DFT results

bare Ta(110) substrate, ordered monolayer of the phosphonic acid C6H7O3P (R-PO(OH)2 → RPO3* + H2, R = phenyl), Γ = 4.35 molecules nm⁻², 2/cell; rev-vdW-DF2 (remark: this kind of calculation missed its lab check); monolayer thickness (top atom of the uncoated surface to top atom of the molecules, excluding H): 7.2 Å
clean rutile TiO<sub>2</sub>(110) slab, ordered monolayer of the carboxylic acid C9H18O2 (R-COOH → RCOO* + H*, R = octyl, H* on a surface anion), Γ = 5.23 molecules nm⁻², 2/cell; rev-vdW-DF2 (remark: this kind of calculation missed its lab check; sensitive to the slab's thickness; not every molecule is bonded to the surface; protons moved, so the layer isn't quite the equation's product); monolayer thickness (top atom of the uncoated surface to top atom of the molecules, excluding H): 11.3 Å
bare Ru(0001) substrate, ordered monolayer of the carboxylic acid C7H5F9O2 (R-COOH → RCOO* + ½ H2, R = 1H,1H,2H,2H-perfluorohexyl), Γ = 3.17 molecules nm⁻², 2/cell; rev-vdW-DF2 (remark: this kind of calculation missed its lab check); monolayer thickness (top atom of the uncoated surface to top atom of the molecules, excluding H): 10.4 Å